Relaxed structures from a DFT study of the reaction Si-O + HF → Si-F + H-O of one molecule with one Si-O bond in amorphous Na2Si2O5

They can include metastable forms, forms that only their symmetry keeps from distorting, and reference structures, such as a clean host or a free molecule. Many lattices were held, and may come from another functional. Learned potentials proposed many of the starting structures, and made any amorphous part.

A cell of the film with the gas or its products, at a minimum along the reaction's path (1 F, 1 H, 24 Na, 60 O and 24 Si atoms), relaxed in r2SCAN+rVV10:
110
Lattice="11.727 -0.1606 0.0429 -0.1636 11.0935 -0.3904 0.0427 -0.3998 11.1736" pbc="T T T"
F 1.635 8.644 -0.274
Si 5.868 8.55 -0.131
O 5.553 1.477 0.053
O 4.34 8.283 0.268
Na 0.334 10.362 0.405
O 6.388 5.531 0.604
Na 0.71 6.994 0.759
Na 9.596 7.535 0.974
O 6.863 8.442 1.17
O 1.087 1.596 1.405
Na 10.907 2.679 1.358
Na 7.785 3.804 1.538
Na 2.08 4.562 1.512
Si 5.279 1.663 1.747
Si 3.585 8.053 1.703
O 3.654 1.302 1.836
O 11.634 4.857 1.901
O 2.729 6.743 1.861
O 11.325 8.594 1.94
O 5.546 3.213 1.986
O 2.866 9.488 2.027
Na 4.871 5.411 2.173
O 6.225 0.654 2.501
Si 2.193 1.606 2.543
O 9.404 6.083 2.779
O 4.831 7.964 2.8
Si 6.441 8.24 2.776
Na 8.267 0.142 3.146
O 9.234 2.229 3.137
Si 10.913 5.452 3.158
O 2.286 3.033 3.335
O 6.926 6.735 3.316
Si 2.348 10.047 3.434
Si 11.48 8.375 3.502
O 1.875 0.424 3.661
O 6.983 9.408 3.679
O -0.064 6.887 3.828
O 7.954 4.383 4.05
Si 8.252 6.027 3.964
O 1.262 9.034 4.075
Na 5.977 3.411 4.228
O 4.028 4.872 4.151
Si 9.235 3.307 4.276
O 10.538 4.327 4.338
Na 5.619 0.206 4.52
Na 2.233 6.641 4.491
O 10.453 9.061 4.497
O 3.556 10.156 4.514
Si 3.301 3.512 4.579
O 4.246 2.286 5.008
Na 5.233 6.455 5.079
Na 8.446 8.932 5.231
O 8.635 6.616 5.371
Na 0.121 10.555 5.591
O 9.084 2.757 5.832
O 2.295 3.906 5.824
O 3.97 7.969 6.049
Si 3.905 9.528 5.978
Na 10.769 7.438 6.181
O 5.259 10.412 6.347
O 7.682 0.612 6.597
O 0.712 6.022 6.583
Na 10.164 4.864 6.698
Si 1.397 4.65 6.923
Na 3.835 1.474 7.004
Si 8.181 2.112 7.025
O 5.642 5.438 7.033
O 2.783 10.248 6.984
O 6.835 3.009 7.142
Si 6.704 10.573 7.106
O 0.275 3.478 7.302
Na 7.418 6.919 7.322
O 7.519 9.244 7.291
O 11.455 9.135 7.578
O 0.126 0.802 7.836
Si 5.924 4.148 7.885
Na 3.957 6.72 7.92
O 9.542 6.686 8.071
O 2.371 4.862 8.286
O 9.043 1.993 8.395
Si 0.532 2.279 8.358
O 4.554 3.332 8.392
Na 0.663 7.368 8.538
Si 11.538 10.4 8.538
Na 9.313 8.805 8.572
Si 2.67 9.935 8.586
O 2.16 2.28 8.663
O 6.527 0.267 8.921
O 2.794 8.37 8.881
O 9.838 4.344 9.004
Si 3.077 3.621 9.099
O 1.332 10.606 9.231
O 6.738 4.519 9.257
Si 9.85 5.933 9.446
Si 9.776 2.864 9.631
O 4.037 -0.304 9.694
O 11.373 2.397 9.726
O 10.404 10.504 9.65
O 6.319 7.075 9.884
H 2.353 8.24 9.95
Si 5.569 -0.133 10.182
O 11.095 6.451 10.264
Na 8.585 0.421 10.414
Si 7.003 5.648 10.421
O 6.089 9.626 10.391
O 8.573 6.027 10.502
O 3.182 3.664 10.665
Na 2.564 1.297 10.863
Na 5.406 3.326 10.928
O 9.078 2.556 11.009

A cell of the film with the gas or its products, at a minimum along the reaction's path (1 F, 1 H, 24 Na, 60 O and 24 Si atoms), relaxed in r2SCAN+rVV10:
110
Lattice="11.727 -0.1606 0.0429 -0.1636 11.0935 -0.3904 0.0427 -0.3998 11.1736" pbc="T T T"
Si 6.216 8.568 -0.204
O 5.505 1.457 0.001
O 4.679 8.186 0.004
Na 1.074 7.441 0.214
O 6.341 5.58 0.506
Na -0.046 10.675 0.51
Na 9.827 7.277 0.859
Na 10.763 2.732 1.203
O 7.075 8.457 1.18
F 2.749 9.181 1.184
O 0.954 1.731 1.323
Na 1.891 4.577 1.252
Si 3.76 7.916 1.32
Na 7.802 3.861 1.423
O 2.891 6.616 1.443
O 3.519 1.458 1.712
Si 5.161 1.666 1.667
O 11.393 8.568 1.731
O 11.48 4.818 1.752
O 5.637 3.151 1.958
Na 4.791 5.298 2.036
O 5.869 0.459 2.427
Si 2.066 1.71 2.451
O 4.856 7.952 2.549
H 4.53 10.707 2.548
Si 6.469 8.25 2.726
O 9.393 6.138 2.781
Na 8.048 0.136 2.871
O 9.066 2.262 2.99
Si 10.895 5.436 3.063
Si -0.053 8.508 3.24
O 2.194 3.124 3.26
O 6.888 6.755 3.335
O 3.943 10.257 3.251
O 1.754 0.476 3.502
O 0.045 6.845 3.647
O 1.546 8.946 3.579
O 6.976 9.422 3.648
Si 2.42 10.314 3.692
O 7.929 4.437 4.05
Si 8.243 6.076 3.956
O 3.964 4.927 4.09
Si 9.161 3.297 4.173
Na 5.921 3.577 4.199
O 10.494 4.286 4.235
Na 2.35 6.729 4.18
O 10.726 9.025 4.377
Si 3.249 3.546 4.485
Na 5.675 0.403 4.676
O 4.225 2.317 4.843
Na 5.11 6.592 5.045
Na 8.588 9.04 5.136
O 8.655 6.686 5.349
O 2.555 10.511 5.332
O 8.98 2.647 5.693
Na 0.212 10.389 5.729
O 2.296 3.813 5.798
O 3.581 7.991 5.886
Na 10.794 7.369 6.06
Si 3.555 9.526 6.229
O 5.034 10.287 6.164
O 7.33 0.668 6.54
O 0.499 5.781 6.521
Na 9.995 4.848 6.59
Na 3.53 1.492 6.791
Si 8.03 2.106 6.908
Si 1.276 4.458 6.856
O 6.804 3.163 7.011
O 5.507 5.544 7.006
Si 6.42 10.534 7.011
O 0.269 3.173 7.192
O 7.395 9.31 7.197
Na 7.35 6.96 7.267
O 11.426 8.952 7.651
O 2.968 9.926 7.678
Si 5.84 4.227 7.806
Na 3.633 6.674 7.836
O 0.237 0.551 7.971
O 9.413 6.589 8.094
O 2.211 4.728 8.239
O 8.92 1.893 8.256
O 4.499 3.355 8.286
Na 0.632 7.158 8.343
Si 0.529 2.086 8.36
Na 9.167 8.714 8.548
O 2.153 2.165 8.685
Si 11.537 10.171 8.673
O 6.053 0.131 8.815
O 9.886 4.207 8.818
Si 3.033 3.558 9.049
O 6.687 4.562 9.167
Si 2.599 9.459 9.19
Si 9.885 5.768 9.378
O 2.465 7.911 9.387
Si 9.705 2.75 9.482
O 1.216 10.297 9.573
O 11.284 2.242 9.656
O 10.309 10.354 9.681
O 6.823 7.163 9.823
O 3.795 10.281 9.997
O 11.174 6.298 10.122
Na 8.477 0.309 10.238
Si 5.476 -0.284 10.284
Si 7.115 5.602 10.363
O 6.406 9.7 10.412
O 3.198 3.605 10.607
O 8.72 5.637 10.563
Na 2.513 1.196 10.811
O 8.958 2.473 10.843
Na 5.431 3.308 10.822

A cell of the film after the reaction (1 F, 1 H, 24 Na, 60 O and 24 Si atoms), relaxed in r2SCAN+rVV10:
110
Lattice="11.727 -0.1606 0.0429 -0.1636 11.0935 -0.3904 0.0427 -0.3998 11.1736" pbc="T T T"
Si 6.216 8.588 -0.204
O 5.506 1.476 0.004
O 4.675 8.219 -0.006
Na 1.107 7.473 0.169
O 6.36 5.594 0.513
Na -0.049 10.675 0.506
Na 9.904 7.2 0.852
Na 10.746 2.714 1.203
O 7.065 8.463 1.182
F 2.73 9.162 1.189
O 0.944 1.728 1.331
Na 1.864 4.594 1.253
Si 3.756 7.903 1.301
Na 7.799 3.873 1.433
O 2.906 6.591 1.357
O 3.513 1.471 1.715
Si 5.154 1.68 1.671
O 11.445 4.808 1.748
O 11.411 8.558 1.721
O 5.631 3.164 1.966
Na 4.776 5.307 2.045
O 5.859 0.47 2.428
Si 2.057 1.699 2.458
O 4.845 7.925 2.535
H 4.536 10.709 2.54
Si 6.454 8.242 2.724
O 9.373 6.122 2.781
Na 8.031 0.14 2.869
O 9.051 2.264 3
Si 10.877 5.425 3.066
Si -0.044 8.499 3.232
O 3.949 10.238 3.233
O 2.171 3.1 3.29
O 6.874 6.75 3.345
O 1.754 0.443 3.487
O 0.026 6.835 3.645
O 1.556 8.915 3.589
O 6.954 9.419 3.647
Si 2.43 10.287 3.683
Si 8.231 6.077 3.966
O 7.92 4.438 4.073
O 3.93 4.918 4.114
Si 9.149 3.295 4.185
Na 5.913 3.58 4.201
O 10.489 4.279 4.244
O 10.735 9.027 4.364
Si 3.247 3.518 4.497
Na 2.218 6.681 4.459
Na 5.671 0.383 4.676
O 4.238 2.294 4.831
Na 5.066 6.604 5.044
Na 8.585 9.043 5.117
O 8.66 6.698 5.348
O 2.565 10.502 5.32
O 8.985 2.641 5.705
Na 0.213 10.421 5.704
O 2.321 3.739 5.844
O 3.557 7.989 5.954
Na 10.799 7.381 6.053
Si 3.552 9.536 6.247
O 5.044 10.265 6.165
O 7.324 0.667 6.538
O 0.606 5.813 6.455
Na 10.067 4.818 6.585
Na 3.518 1.502 6.796
Si 8.026 2.102 6.915
Si 1.321 4.472 6.865
O 6.805 3.163 7.022
O 5.514 5.549 7.006
Si 6.424 10.532 7.015
O 0.254 3.245 7.226
O 7.409 9.316 7.204
Na 7.38 6.955 7.269
O 11.444 8.985 7.637
O 2.969 9.993 7.682
Si 5.846 4.235 7.811
Na 3.69 6.703 7.912
O 0.228 0.593 7.954
O 9.479 6.594 8.066
O 8.91 1.877 8.265
O 4.506 3.365 8.299
O 2.239 4.758 8.252
Na 0.638 7.175 8.323
Si 0.517 2.124 8.367
Na 9.197 8.721 8.517
O 2.141 2.194 8.687
Si 11.539 10.208 8.657
O 6.05 0.137 8.814
O 9.84 4.199 8.81
Si 3.042 3.571 9.061
O 6.691 4.582 9.17
Si 2.594 9.505 9.186
Si 9.903 5.761 9.361
O 2.452 7.957 9.376
Si 9.684 2.745 9.488
O 1.213 10.345 9.566
O 11.269 2.259 9.667
O 10.309 10.372 9.665
O 6.816 7.181 9.819
O 3.793 10.307 10.008
O 11.213 6.243 10.102
Na 8.467 0.295 10.241
Si 5.476 -0.265 10.288
Si 7.122 5.623 10.365
O 6.41 9.722 10.417
O 8.73 5.678 10.54
O 3.2 3.602 10.618
Na 2.508 1.221 10.82
O 8.938 2.47 10.85
Na 5.437 3.325 10.832

A cell of the film after the gas was taken out (24 Na, 60 O and 24 Si atoms), relaxed in r2SCAN+rVV10:
108
Lattice="11.727 -0.1606 0.0429 -0.1636 11.0935 -0.3904 0.0427 -0.3998 11.1736" pbc="T T T"
Si 5.989 8.559 -0.142
O 5.527 1.433 0.052
O 4.45 8.367 0.262
Na 0.068 10.57 0.438
O 6.336 5.501 0.545
Na 0.757 7.02 0.692
Na 9.606 7.526 0.988
O 6.964 8.415 1.174
Na 10.91 2.72 1.329
O 1.068 1.608 1.385
Na 2.092 4.564 1.438
Na 7.791 3.798 1.477
Si 5.268 1.637 1.741
O 2.789 6.795 1.737
Si 3.68 8.092 1.677
O 3.637 1.315 1.832
O 11.644 4.887 1.848
O 11.406 8.579 1.905
O 5.574 3.179 1.972
O 2.903 9.499 2.012
Na 4.892 5.379 2.117
O 6.178 0.611 2.521
Si 2.174 1.625 2.526
O 9.432 6.095 2.8
O 4.892 7.997 2.797
Si 6.514 8.212 2.767
Na 8.272 0.131 3.076
O 9.249 2.204 3.069
Si 10.94 5.437 3.138
O 2.262 3.062 3.292
O 6.946 6.696 3.293
Si 2.356 10.061 3.42
Si 11.524 8.337 3.476
O 1.861 0.425 3.624
O 7.075 9.368 3.672
O -0.002 6.853 3.807
O 7.957 4.345 4.006
O 4.065 4.893 4.046
Si 8.261 5.988 3.961
O 1.289 9.02 4.048
Si 9.242 3.272 4.219
Na 5.908 3.362 4.259
O 10.547 4.29 4.286
Na 2.323 6.607 4.403
Na 5.702 -0.032 4.505
O 10.472 8.998 4.461
Si 3.207 3.64 4.554
O 3.507 10.192 4.561
Na 5.263 6.439 5.043
O 4.052 2.444 5.191
Na 8.489 8.916 5.274
O 8.596 6.563 5.389
O 2.095 4.361 5.545
Na 0.158 10.412 5.651
O 9.074 2.71 5.768
O 3.923 7.921 5.958
Si 3.853 9.482 6.006
Na 10.679 7.398 6.224
O 5.247 10.341 6.332
O 7.646 0.608 6.601
Na 9.954 4.886 6.709
O 0.367 5.923 6.808
Si 1.246 4.628 6.879
Si 8.174 2.11 6.985
O 5.596 5.43 7.012
Na 3.896 1.346 7.058
O 6.84 3.027 7.083
O 0.359 3.247 7.139
O 2.791 10.144 7.091
Si 6.673 10.562 7.109
O 7.523 9.26 7.313
Na 7.303 6.963 7.353
O 11.376 9.042 7.624
Na 3.825 6.633 7.824
O 0.176 0.658 7.862
Si 5.92 4.144 7.855
O 9.355 6.667 8.149
O 2.327 4.739 8.171
O 9.061 2.048 8.344
Si 0.593 2.152 8.3
O 4.578 3.311 8.399
Na 0.689 7.335 8.521
O 2.214 2.168 8.634
Si 11.547 10.293 8.59
Na 9.258 8.782 8.661
Si 2.665 9.691 8.699
O 6.444 0.269 8.9
O 2.717 8.154 8.933
Si 3.065 3.56 9.041
O 10.025 4.366 9.016
O 6.782 4.521 9.198
O 1.32 10.434 9.317
O 3.877 10.576 9.416
Si 9.855 5.944 9.478
Si 9.856 2.87 9.582
O 11.431 2.339 9.65
O 10.412 10.469 9.704
O 6.465 7.086 9.884
Si 5.566 -0.201 10.202
Na 8.585 0.443 10.336
O 11.065 6.614 10.258
Si 7.046 5.606 10.403
O 6.256 9.64 10.396
O 3.138 3.644 10.608
O 8.633 5.851 10.605
Na 2.568 1.213 10.839
Na 5.371 3.294 10.88
O 9.144 2.556 10.954

A cell of the film with the gas or its products, at a minimum along the reaction's path (1 F, 1 H, 24 Na, 60 O and 24 Si atoms), relaxed in r2SCAN+rVV10:
110
Lattice="11.727 -0.1606 0.0429 -0.1636 11.0935 -0.3904 0.0427 -0.3998 11.1736" pbc="T T T"
Si 5.737 8.468 -0.202
O 5.554 1.419 0.045
O 4.263 8.119 0.279
Na -0.015 10.575 0.379
O 6.439 5.493 0.586
Na 0.759 6.938 0.659
F 8.558 9.986 0.757
Na 9.688 7.642 0.911
H 7.728 9.381 0.944
O 6.76 8.468 1.136
Na 10.896 2.7 1.345
O 1.058 1.597 1.412
Na 7.788 3.748 1.515
Na 2.084 4.505 1.531
Si 5.268 1.611 1.73
Si 3.561 7.983 1.746
O 3.634 1.274 1.808
O 11.628 4.857 1.842
O 11.505 8.568 1.846
O 2.666 6.704 1.899
O 5.555 3.16 1.965
O 2.869 9.442 1.998
Na 4.907 5.327 2.158
O 6.194 0.599 2.504
Si 2.183 1.577 2.533
O 9.41 6.099 2.721
O 4.81 7.914 2.823
Si 6.407 8.21 2.792
Na 8.302 0.147 3.078
O 9.226 2.243 3.079
Si 10.912 5.452 3.104
O 2.294 2.989 3.345
O 6.917 6.707 3.255
Si 11.544 8.357 3.421
Si 2.369 10.018 3.419
O 1.873 0.381 3.634
O 7.002 9.382 3.638
O -0.054 6.874 3.779
Si 8.261 6.031 3.907
O 7.954 4.391 4.002
O 4.053 4.813 4.139
O 1.297 8.992 4.066
Na 6.006 3.348 4.211
Si 9.227 3.31 4.23
O 10.533 4.327 4.287
O 10.472 9.067 4.349
Na 2.23 6.626 4.543
O 3.566 10.132 4.506
Na 5.63 0.202 4.552
Si 3.324 3.459 4.583
O 4.267 2.233 5.012
Na 5.234 6.395 5.086
Na 8.5 8.963 5.2
O 8.629 6.643 5.306
Na 0.14 10.508 5.554
O 9.054 2.743 5.775
O 2.33 3.85 5.838
O 3.963 7.926 5.999
Si 3.888 9.489 5.984
Na 10.766 7.396 6.112
O 5.261 10.361 6.343
O 0.729 5.968 6.534
O 7.678 0.592 6.6
Na 10.196 4.777 6.716
Si 1.416 4.606 6.914
Na 3.839 1.42 7.036
Si 8.172 2.103 6.994
O 2.772 10.186 6.997
O 6.819 2.991 7.106
O 5.648 5.429 7.052
Si 6.705 10.536 7.104
O 0.285 3.442 7.297
Na 7.431 6.904 7.257
O 7.537 9.213 7.261
O 11.408 9.109 7.51
O 0.16 0.764 7.799
Si 5.938 4.13 7.885
Na 3.952 6.726 7.934
O 9.544 6.618 8.017
O 9.065 2.057 8.339
Si 0.548 2.234 8.346
O 2.369 4.832 8.286
O 4.573 3.326 8.423
Na 0.748 7.369 8.428
Si 11.538 10.357 8.491
Na 9.315 8.759 8.57
Si 2.652 9.801 8.618
O 2.172 2.256 8.668
O 6.516 0.21 8.922
O 2.767 8.278 8.922
Si 3.081 3.601 9.11
O 9.941 4.348 9.116
O 6.808 4.477 9.236
O 1.299 10.517 9.23
Si 9.888 5.958 9.431
Si 9.794 2.827 9.631
O 10.409 10.486 9.606
O 3.985 -0.311 9.675
O 11.383 2.326 9.715
O 6.276 7.001 9.86
Si 5.516 -0.172 10.152
O 11.117 6.596 10.206
Si 7.044 5.614 10.398
O 5.95 9.541 10.355
O 8.594 6.089 10.478
Na 8.631 0.271 10.709
O 3.18 3.65 10.677
Na 2.523 1.235 10.84
Na 5.425 3.281 10.895
O 9.083 2.489 10.996

A cell of the film after the reaction (1 F, 1 H, 24 Na, 60 O and 24 Si atoms), relaxed in r2SCAN+rVV10:
110
Lattice="11.727 -0.1606 0.0429 -0.1636 11.0935 -0.3904 0.0427 -0.3998 11.1736" pbc="T T T"
O 5.602 1.087 0.062
Na 0.011 10.575 0.35
O 4.98 8.576 0.465
H 7.67 9.291 0.523
O 6.44 5.511 0.584
Na 0.944 7.023 0.627
Na 9.725 7.325 1.019
Na 10.911 2.681 1.343
O 1.046 1.546 1.42
O 3.122 6.759 1.389
Na 2.193 4.57 1.535
Na 7.837 3.803 1.55
Si 3.956 8.074 1.62
Si 5.301 1.462 1.715
O 3.645 1.263 1.787
O -0.042 5.036 1.818
F 7.501 8.22 1.848
O 11.477 8.519 1.839
O 5.666 3.013 1.864
O 3.032 9.386 1.962
Na 4.924 5.308 2.079
Si 2.191 1.525 2.52
O 6.164 0.481 2.605
O 9.396 5.975 2.841
O 5.003 7.893 2.887
O 9.267 2.137 3.153
Si 10.949 5.39 3.15
Si 6.569 8.139 3.208
Na 8.228 0.1 3.392
O 2.253 2.922 3.365
Si 11.567 8.319 3.418
Si 2.448 9.933 3.355
O 1.919 0.284 3.581
O 6.933 6.609 3.711
O -0.037 6.839 3.803
O 4.049 4.757 3.994
O 1.364 8.906 3.986
Na 5.973 3.312 4.14
Si 8.345 5.899 4.127
O 6.969 9.358 4.101
O 8.014 4.268 4.161
Si 9.313 3.201 4.305
O 10.621 4.225 4.305
O 10.539 9.06 4.37
O 3.595 10.062 4.491
Si 3.275 3.478 4.569
Na 5.569 0.25 4.668
Na 2.139 6.718 4.826
O 4.2 2.276 5.101
Na 5.08 6.301 5.153
O 8.87 6.497 5.478
Na 8.679 8.962 5.465
Na 0.247 10.518 5.557
O 2.291 4.085 5.749
O 9.187 2.653 5.857
Si 3.827 9.467 6.001
O 3.877 7.903 6.073
Na 10.826 7.45 6.201
O 5.174 10.354 6.408
O 7.632 0.607 6.544
O 0.734 6.097 6.649
Na 10.171 4.877 6.719
Si 1.421 4.712 6.941
O 2.628 10.184 6.915
Si 8.181 2.087 7.011
Na 3.844 1.373 7.111
O 6.868 3.043 7.054
O 5.636 5.448 7.094
Si 6.655 10.58 7.088
O 0.282 3.543 7.264
Na 7.446 6.924 7.295
O 7.512 9.294 7.362
O 11.255 9.216 7.523
O 0.029 0.866 7.748
Si 5.942 4.12 7.874
O 9.581 6.738 8.107
Na 3.996 6.881 8.119
Si 0.504 2.315 8.296
O 2.417 4.861 8.286
O 8.994 2.002 8.409
O 4.579 3.284 8.374
Na 0.653 7.485 8.522
Si 11.373 10.485 8.473
O 2.128 2.299 8.591
Si 2.508 9.969 8.574
O 6.43 0.424 8.812
Na 9.158 8.808 8.83
O 9.84 4.359 9.033
O 2.658 8.477 9.016
Si 3.098 3.588 9.07
O 1.147 10.661 9.185
O 6.785 4.409 9.259
O 5.362 9.372 9.387
O 3.775 0.058 9.464
Si 9.879 5.954 9.459
Si 9.762 2.858 9.63
O 11.37 2.412 9.688
O 6.259 6.926 9.682
Si 5.325 -0.119 9.891
O 10.445 -0.475 10.018
O 11.134 6.464 10.287
Si 7.016 5.598 10.374
Si 6.019 8.347 10.422
Na 8.392 0.416 10.492
O 8.567 6.071 10.485
O 3.208 3.579 10.639
Na 2.365 1.353 10.802
O 7.461 9.092 10.781
Na 5.479 3.189 10.88
O 9.088 2.557 11.022

A cell of the film with the gas or its products, at a minimum along the reaction's path (1 F, 1 H, 24 Na, 60 O and 24 Si atoms), relaxed in r2SCAN+rVV10:
110
Lattice="12.013 0.8759 -0.0353 0.8504 10.7735 -0.0115 -0.0292 -0.0181 11.2346" pbc="T T T"
O 8.879 8.062 0.09
O 3.36 8.312 0.104
Na 8.323 1.316 0.251
O 0.936 2.93 0.262
O 11.352 6.961 0.491
Na 2.99 1.579 0.551
Na 4.448 6.244 0.571
O 7.588 10.395 0.586
Na 7.65 5.801 0.764
O 5.059 10.234 0.785
O 7.359 3.371 0.881
Na 1.38 7.208 1.111
Si 8.405 9.137 1.189
Si 4.055 9.126 1.342
Si 0.949 3.122 1.834
O 9.598 5.442 1.794
O 9.688 9.897 1.836
O 4.981 4.103 1.88
O 2.846 5.7 1.951
Si 10.952 6.226 1.955
Si 6.431 3.289 2.193
O 4.948 8.059 2.199
O 2.836 9.771 2.182
O 7.565 8.26 2.266
O 5.911 1.686 2.388
O 2.505 3.092 2.408
O 12.247 5.343 2.375
O 0.144 1.862 2.528
Si 3.524 4.44 2.663
O 10.031 1.161 2.879
O 10.882 7.462 3.016
O 0.839 8.338 3.014
Si 6.215 8.404 3.207
Si 9.933 10.675 3.235
O 7.121 3.796 3.546
O 6.105 10.044 3.459
Si 6.078 0.687 3.625
Si 11.346 1.875 3.557
Si 2.046 9.365 3.566
Na 8.806 5.303 3.936
O 8.526 11.177 3.874
Si 11.707 8.491 3.958
H 4.634 10.655 3.954
F 3.032 0.463 4.095
O 1.168 10.63 4.176
O 3.752 4.553 4.251
O 10.602 9.695 4.33
Na 2.498 6.441 4.521
O 6.259 7.517 4.505
O 2.977 8.697 4.641
Na 2.793 2.503 4.712
O 10.685 2.781 4.74
Na 5.868 5.157 4.8
O 5.427 1.291 4.934
Na 8.214 2.517 5.211
O 12.384 7.984 5.263
O 10.498 5.398 5.425
O 0.886 3.051 5.73
Si 11.236 4.041 5.664
Na 4.571 8.077 6.151
Na 1.598 8.733 6.403
Si 5.176 1.72 6.476
Na 7.4 7.433 6.489
O 6.358 2.834 6.603
O 7.581 5.142 6.627
Na 10.024 9.944 6.739
O 3.732 2.255 6.753
Na 0.476 5.606 6.816
O 2.814 6.647 6.87
Na 3.439 4.413 7.018
O 8.966 1.471 7.125
O 11.167 3.655 7.287
O 5.481 0.425 7.415
Si 0.883 2.685 7.434
Na 11.13 1.295 7.529
Si 6.862 4.06 7.532
O 8.129 9.223 7.732
Na 9.546 5.136 7.809
O 12.002 9.875 7.842
O 1.151 1.213 7.923
O 5.675 7.199 7.955
O 1.487 3.963 8.146
O 5.496 4.56 8.306
Si 2.69 6.962 8.409
Si 7.366 10.433 8.412
Na 3.263 0.934 8.638
Si 8.608 1.878 8.626
O 7.833 3.392 8.682
O 2.963 8.567 8.736
O 1.12 6.761 8.948
Si 5.309 6.073 9.004
Si 12.171 9.004 9.137
O 7.46 0.787 9.179
O 3.654 6.042 9.366
Na 7.447 7.741 9.41
O 6.375 9.861 9.636
O 10.761 8.434 9.669
O 9.751 1.993 9.754
O 9.552 6.024 9.854
Na 0.115 1.204 10.172
Na 1.264 4.673 10.189
Si 2.562 9.255 10.183
Na 5.957 3.418 10.367
O 6.108 6.062 10.389
O 0.959 8.88 10.414
O 2.894 10.764 10.371
O 4.939 1.488 10.639
Si 10.145 7.272 10.609
Na 9.441 3.996 11.035
Si 6.168 10.782 10.987

A cell of the film with the gas or its products, at a minimum along the reaction's path (1 F, 1 H, 24 Na, 60 O and 24 Si atoms), relaxed in r2SCAN+rVV10:
110
Lattice="12.013 0.8759 -0.0353 0.8504 10.7735 -0.0115 -0.0292 -0.0181 11.2346" pbc="T T T"
O 8.822 8.01 0.054
O 0.953 2.975 0.182
O 3.245 8.313 0.191
Na 8.169 1.437 0.358
O 11.329 7.01 0.501
Na 4.385 6.182 0.636
O 7.63 10.366 0.634
Na 3.044 1.496 0.711
Na 7.668 5.872 0.72
O 5.131 10.111 0.791
O 7.347 3.585 0.876
Na 1.341 7.144 1.168
Si 8.424 9.079 1.191
Si 4.051 9.104 1.367
Si 0.876 3.117 1.755
O 9.785 9.714 1.803
O 9.559 5.593 1.874
O 4.915 3.983 1.958
Si 10.958 6.294 1.978
O 2.829 5.661 2.058
Si 6.487 3.385 2.223
O 4.876 7.974 2.236
O 11.949 2.745 2.292
O 12.207 5.33 2.327
O 7.519 8.22 2.254
O 2.982 9.937 2.259
O 6.364 1.731 2.405
O 2.394 3.043 2.415
Si 3.461 4.353 2.734
O 9.872 1.135 2.874
O 11.071 7.514 3.044
O 0.989 8.426 3.06
Si 6.197 8.185 3.204
Si 9.846 10.563 3.193
F 4.252 1.116 3.33
Si 11.2 1.922 3.446
Si 5.921 0.714 3.588
O 7.125 3.969 3.566
Si 2.104 9.538 3.592
O 5.998 9.829 3.654
O 8.335 10.758 3.681
H 5.059 9.993 3.911
Na 8.784 5.403 3.993
Si 11.825 8.578 3.99
O 0.313 0.029 4.095
O 3.664 4.448 4.326
O 10.666 9.732 4.324
Na 2.681 2.193 4.547
Na 2.61 6.54 4.482
O 6.241 7.297 4.491
O 10.57 2.865 4.616
O 3.1 9.045 4.72
Na 5.801 5.046 4.917
O 5.9 1.115 5.138
Na 8.055 2.491 5.204
O 12.532 8.109 5.293
O 10.561 5.457 5.418
O 0.853 2.942 5.614
Si 11.213 4.043 5.587
Na 4.579 8.133 6.235
Si 5.211 1.734 6.464
O 3.678 2.057 6.507
O 6.157 3.071 6.544
Na 7.36 7.423 6.529
Na 1.649 8.898 6.486
Na 3.389 4.311 6.734
Na 0.482 5.608 6.733
Na 9.956 9.997 6.7
O 7.593 5.204 6.813
O 2.871 6.673 6.859
O 8.861 1.517 7.153
O 11.157 3.609 7.199
Si 0.871 2.608 7.319
Na 11.032 1.319 7.603
Si 6.778 4.115 7.619
O 5.515 0.67 7.657
O 8.041 9.283 7.659
O 1.123 1.142 7.848
O 11.932 9.899 7.833
Na 9.579 5.068 7.862
O 1.512 3.888 8.002
O 5.611 7.24 8.006
O 5.414 4.609 8.4
Si 2.664 6.975 8.393
Si 7.387 10.476 8.466
Na 3.226 0.921 8.623
Si 8.56 1.888 8.68
O 7.646 3.306 8.75
O 2.923 8.579 8.767
O 1.074 6.762 8.86
Si 5.232 6.126 9.066
Si 12.112 8.989 9.1
O 7.57 0.692 9.302
O 3.573 6.079 9.422
Na 7.406 7.759 9.394
O 10.709 8.382 9.616
O 9.752 2.1 9.742
O 6.405 9.851 9.666
O 9.561 5.955 9.895
Na 1.37 4.633 10.042
Na 0.119 1.239 10.165
Si 2.494 9.245 10.22
Na 5.871 3.456 10.43
O 0.894 8.85 10.397
O 2.862 10.749 10.423
O 6.029 6.158 10.451
Si 10.123 7.242 10.604
O 4.991 1.465 10.771
Si 6.219 10.743 11.029
Na 9.478 4.008 11.137
